Simulation summary

a-In–Ga–Zn–O with cation ratio In:Ga:Zn = 4:2:3, In atom (bonded to 5 O at 2.06 to 2.21 Å), sample 5, generated by quenching, no defect introduced / HSE06 on r²SCAN geometries (remark: such values missed their lab check, which had only other elements; a learned potential made the glass) / indium-115 quadrupolar coupling C_Q: 135 MHz
a-In–Ga–Zn–O with cation ratio In:Ga:Zn = 1:3:2, In atom (neighbours O at 2.10, 2.12, 2.15, 2.17, 2.25 and 2.32 Å; nearest metal Ga at 2.91 Å; 5.04 Å from the defect) at an O vacancy (charge +1; the missing O was bonded to 1 In, 1 Ga and 1 Zn; nearest metals Zn at 1.7 Å, Ga at 1.9 Å, In at 2.6 Å, Ga at 3.0 Å and Ga at 3.0 Å) / HSE06 on r²SCAN geometries (remark: a learned potential made the glass; this form is never the stable one in HSE06) / s-orbital spin population in the atom's PAW sphere: 0.002 electrons / np↑ − np↓ within the atomic PAW sphere: 0.002 electrons / d spin density integrated over the atom's PAW sphere: 0.001 electrons